First-principles data

FeSiY (P4/nmm) / r2SCAN (remark: without LO-TO splitting) / top optical phonon 386 cm-1
MgPtSc (I4mm) / PET-OMat-S (machine-learned potential) / bulk modulus 78 GPa
molybdenum dinitride (Fd3̄m) / r2SCAN / lowest optical phonon at the zone centre (negative if imaginary) 52.06 cm⁻¹
TiVGe (I4/mmm) / SevenNet-0 (machine-learned potential) / volume 15.2 Å³/atom
Al₂NP (Pmc2₁) / PET-OMAD-S (machine-learned potential) (remark: without LO-TO splitting) / top optical phonon 654 cm-1
gadolinium pyrosilicate (C2/m) / HSE06 (remark: without LO-TO splitting) / top optical phonon 1071 cm-1
ordered K₀.₅Na₀.₅MgGe₂O₅F (C2/m) / SevenNet-l3i5 (machine-learned potential) / energy of formation -2.17 eV/atom
Be4SeO7 (F-43m) / PET-OMat-S+D3(BJ) (machine-learned potential) (remark: without LO-TO splitting) / top optical phonon 1048 cm-1
BrMg₂N (R3̄m) / PBEsol / lowest optical phonon at the zone centre (negative if imaginary) 75.91 cm⁻¹ / mean electronic relative permittivity 5.269 / mean lattice thermal conductivity at 300 K 6.661 W/(m K) / lattice thermal conductivity across the c axis at 300 K 7.918 W/(m K) / mean lattice thermal conductivity at 300 K with a single isotope of each element 6.779 W/(m K) / long-wavelength refractive index (mean over directions) 2.295
AlTaTiW (F4̄3m) / r2SCAN (remark: without LO-TO splitting) / top optical phonon 327 cm-1
ordered Cd₀.₅Hg₀.₅Se₀.₂₅S₀.₅Te₀.₂₅ (Pm), under uniaxial strain of +2% in the [010] direction / SG4 / volume 28.3 Å³/atom
Al₂AsCuS₂ (I4̄m2) / GW (G0W0 from r2SCAN) / calculated band gap 1.73 eV